At the PET-OMAD-S (machine-learned potential) level, CdGaSbSe (R3m, rhombohedral) shows a V/N of 28.3 Å³ per atom.

According to SOGGA, ZrTiRu (I4mm) has a V/N of 16.5 Å³ per atom.

At the HSE06 level, Sc4AgAl3 (Pmmm) shows a V/N of 19.6 Å³ per atom.

At the HISS level, K2CaCdSb2 (P-4m2, tetragonal) shows a V/N of 35.0 Å³ per atom.

According to r2SCAN, Ba2Sn3O8 (C2/m, monoclinic) ((001) plane strained biaxially by +0.75%) has a V/N of 16.3 Å³ per atom.

According to rev-vdW-DF2, Pt6Zn2N (Fm-3m, cubic) has a V/N of 14.6 Å³ per atom.

According to MACE-MPA-0 (machine-learned potential), Cs3TaS2Se2 (Fmm2) has a V/N of 39.8 Å³ per atom.

At the r2SCAN level, MgPb3SnS5 (R3m, rhombohedral) shows a V/N of 24.4 Å³ per atom.